Computed values

According to LAK, the (001) facet of SnGe2O6 (space group #15) (10.6 Å slab) has a conduction band minimum below the vacuum level of 5.61 eV.